Calculated properties

Q: What does DD-PBE0 on HSE06 geometries give for Cr on Si's site in alpha-quartz SiO2 in P3221 (charge 0, spin 1, about C2 symmetry, nucleus: Cr with 4 O at 1.74 Å, part of the defect and with the most spin) (remark: transition-metal guests' couplings missed their lab check; the orbital term is left out, and may be large)?
A: The b(⁵³Cr) (hyperfine convention A∥ = a_iso + 2b) is -0.34 MHz.